{"formula": "Li2CaZrO4", "sg": "P-3m1", "xc": "PBE+D3(BJ)", "formation enthalpy [eV atom⁻¹]": -2.61}
{"formula": "Hf3S4Se2", "sg": "P-3m1", "xc": "PBE+D3(BJ)", "formation enthalpy [eV atom⁻¹]": -1.57}
{"formula": "lanthanum aluminum germanide", "sg": "I4_1md", "xc": "PET-OMat-S (machine-learned potential)", "formation enthalpy [eV atom⁻¹]": -0.71}
{"formula": "Na2HgI4", "sg": "I-4", "xc": "GGA-PBEsol", "formation enthalpy [eV atom⁻¹]": -0.98}
{"formula": "MoReS4", "sg": "P-6m2", "xc": "LDA", "remark": "doubtful: it includes the strain energy of another functional's geometry", "formation enthalpy [eV atom⁻¹]": -0.76}
{"formula": "Sn2InNbO6", "sg": "Amm2", "xc": "AM05", "remark": "doubtful: it includes the strain energy of another functional's geometry", "formation enthalpy [eV atom⁻¹]": -1.84}
{"formula": "ZrTi2VSi4", "sg": "Pmm2", "xc": "PET-OMAD-S (machine-learned potential)", "formation enthalpy [eV atom⁻¹]": -0.53}
{"formula": "HfTi2GeO8", "sg": "Pm", "xc": "GGA-PBEsol", "formation enthalpy [eV atom⁻¹]": -2.77}
{"formula": "GaAlBN3", "sg": "P3m1", "xc": "revPBE", "remark": "doubtful: it includes the strain energy of another functional's geometry", "formation enthalpy [eV atom⁻¹]": -0.48}
{"formula": "Ba3HfTi2O9", "sg": "P4/mmm", "xc": "rSCAN", "remark": "doubtful: it includes the strain energy of another functional's geometry", "formation enthalpy [eV atom⁻¹]": -3.53}
{"formula": "NbMoSe2S2", "sg": "P-6m2", "xc": "r2SCAN+D3(BJ)-ATM+SOC", "remark": "doubtful: it includes the strain energy of another functional's geometry", "formation enthalpy [eV atom⁻¹]": -0.99}
{"formula": "indium(III) fluoride", "sg": "Pm-3m", "xc": "PET-MAD-S 1.6 (machine-learned potential)", "formation enthalpy [eV atom⁻¹]": -2.80, "experimental value": "InF3 (R-3c): formation enthalpy = -1189.9 kJ/mol (298 K)"}